When a neutral Ir vacancy (site 1 of 2) in CrIr2Rh in I-4m2 (32-atom cell) is calculated with DFT (r2SCAN) (remark: doubtful), the total magnetization of the cell is 15.98 Bohr magnetons.
When the Cd_Si defect in B20 cobalt monosilicide (1 in every 16 substituted) is calculated with GAM (remark: doubtful: the moment doesn't fit the electron count, so bands are partly filled on this k-mesh), the total magnetization of the cell is 0.602 Bohr magnetons and the largest single-site spin moment (m_max) is 0.089 Bohr magnetons.
When the Cs_Ba defect in TaLaBa2O6 in R-3 (25% Cs doping) is calculated with DFT (LDA), the total magnetization of the cell is 0.996 Bohr magnetons and the largest single-site spin moment (m_max) is 0.105 Bohr magnetons.
We ran DFT (LDA) on the Zr_Nb defect in Nb2SrBa3O9 in P-3m1 (1 in every 4 substituted) and found that its total magnetization of the cell is 0.981 Bohr magnetons and its largest single-site spin moment (m_max) is 0.276 Bohr magnetons.
When the Ag_W defect in hexagonal tungstia in P6/mmm (16.7% Ag doping) is calculated with DFT (r2SCAN) (remark: doubtful: the moment doesn't fit the electron count, so bands are partly filled on this k-mesh), the total magnetization of the cell is 1.222 Bohr magnetons and the largest single-site spin moment (m_max) is 0.117 Bohr magnetons.
When the Fe_W defect in SrWO4 (strontium tungsten oxide) in C2/c (1 in every 4 substituted) is calculated with DFT (PBEsol) (remark: doubtful: it relaxed to a cell whose proportions differ from the given one's by over 8%), the total magnetization of the cell is 2 Bohr magnetons and the largest single-site spin moment (m_max) is 1.235 Bohr magnetons.
We ran BLYP+U on the B_C defect in CoHgC4N4Se4 in I-4 (25% B doping) and found that its total magnetization of the cell is 4 Bohr magnetons and its largest single-site spin moment (m_max) is 2.795 Bohr magnetons.
When the Ru_Sc defect in cubic scandium(III) nitride (1 in every 16 substituted) is calculated with LDA (VWN), the total magnetization of the cell is 1 Bohr magnetons and the largest single-site spin moment (m_max) is 0.510 Bohr magnetons.